Computed values

Within DFT (r2SCAN), TaNbWAl (P4/mmm) (4 + 4 superlattice) is found to have a theoretical density of 11.94 g/cm^3, a mean NN distance of 2.796 Å, a unit-cell parameter a of 3.335 Å, a unit-cell edge length c of 24.24 Å, an average distance between Ta and its 14 nearest neighbours of 2.985 Å and an average distance between Nb and its 14 nearest neighbours of 2.990 Å.
Co4NiPt (P2_1/m) (4 + 4 superlattice) was studied in DFT (PBEsol), where its theoretical density equals 12.01 g/cm^3, its mean NN distance equals 2.432 Å, its unit-cell parameter a equals 7.545 Å, its lattice parameter b equals 3.560 Å, its unit-cell edge length c equals 10.08 Å and its β angle of the conventional unit cell equals 90.03 degrees.
Within DFT (r2SCAN), Zn2SiGeP4 (Pc) (2 + 2 superlattice) is found to have a theoretical density of 3.770 g/cm^3, a mean NN distance of 2.263 Å, a unit-cell parameter a of 6.581 Å, a lattice parameter b of 7.644 Å, a unit-cell edge length c of 6.600 Å and a β angle of the conventional unit cell of 109.5 degrees.
Within DFT (r2SCAN), Co4Pt2Al3Ga3 (Pmmm) (2 + 2 superlattice) is found to have a theoretical density of 10.18 g/cm^3, a mean NN distance of 2.499 Å, a unit-cell parameter a of 2.793 Å, a lattice parameter b of 9.591 Å, a unit-cell edge length c of 11.16 Å and an average distance between Ga and its 13 nearest neighbours of 2.653 Å.
Ta4ReWMnCr (Pmm2) (1 + 1 superlattice) was studied in DFT (r2SCAN), where its theoretical density equals 16.06 g/cm^3, its mean NN distance equals 2.671 Å, its unit-cell parameter a equals 3.142 Å, its lattice parameter b equals 4.460 Å and its unit-cell edge length c equals 8.859 Å.
Within DFT (PBEsol), Co4PdPtNi6 (P3m1) (1 + 1 superlattice) is found to have a theoretical density of 10.84 g/cm^3, a mean NN distance of 2.457 Å, a unit-cell parameter a of 2.541 Å, a unit-cell edge length c of 24.37 Å, an average distance between Pt and its 12 nearest neighbours of 2.586 Å and an average distance between Pd and its 12 nearest neighbours of 2.578 Å.
Within DFT (r2SCAN), Sr3Ca3Zn2 (Pmma) (2 + 2 superlattice) is found to have a theoretical density of 2.834 g/cm^3, a mean NN distance of 3.348 Å, a unit-cell parameter a of 5.468 Å, a lattice parameter b of 10.08 Å, a unit-cell edge length c of 10.92 Å and an average distance between Sr and its 12 nearest neighbours of 3.904 Å.
Within DFT (PBEsol), GdInAl2 (P4/mmm) is found to have a theoretical density of 6.549 g/cm^3, a mean NN distance of 3.069 Å, a unit-cell parameter a of 4.389 Å, a unit-cell edge length c of 4.292 Å and an average distance between Gd and its 12 nearest neighbours of 3.081 Å.